Compound & Symmetry & System & Method & Remark & Computed band-gap energy [eV] \\
\hline
CsAuTeSe2 & C2/c & (001) surface, 7.3 Å film & DFT-HSE06 & - & 2.24 \\
orthorhombic MnB$_4$ & #58 & (010) facet, 16.0 Å thick layer & DFT-HSE06 & - & 0.00 \\
monoclinic Ti$_2$WSeTe$_5$ & #8 & - & optB88-vdW & - & 0.00 \\
Ag2Al2SSe3 & C2 & (100) surface, 5.4 Å film & rVV10 & doubtful: the result may owe much to the strain of another method's geometry & 1.58 \\
monoclinic HfZrPtSe$_6$ & #8 & sheet, 2L & HSE12+SOC & - & 1.40 \\
rhombohedral ordered Mg$_{0.2}$Hg$_{0.8}$Te & #160 & - & optPBE-vdW & - & 0.00 \\
tetragonal Rb$_2$AgBiCl$_6$ & #87 & (100) facet, 3.7 Å thick layer & HISS & - & 1.28 \\
trigonal HfNb$_2$Ir$_9$ & #164 & - & DFT-HSE06 & - & 0.00 \\
rhombohedral YNi$_4$GaAl$_2$ & #166 & (10$\bar{1}$0) facet, 4.6 Å thick layer & HSEsol & - & 0.00 \\
lizardite-1T (Mg$_3$H$_4$Si$_2$O$_9$) & - & - & r²SCAN+D3(BJ) & - & 5.11 \\
monoclinic Ni$_2$MnFe & #5 & - & DFT-r2SCAN & - & 0.00 \\
orthorhombic AuAg$_5$Zn$_6$ & #65 & (010) facet, 19.7 Å thick layer & DFT-PBEsol & - & 0.00 \\
tetragonal SrAu$_5$Ga & #119 & (100) facet, 3.6 Å thick layer & DFT-HSE06 & - & 0.00 \\
tetragonal Nb$_2$MoZn & #123 & (110) facet, 4.6 Å thick layer & DFT-HSE06 & - & 0.00 \\
CaYAgS3 & P21/m & - & DFT (LDA) & - & 0.93 \\
monoclinic Cd$_4$Sn$_2$SeS$_7$ & #6 & - & DFT-HSE06 & - & 2.57 \\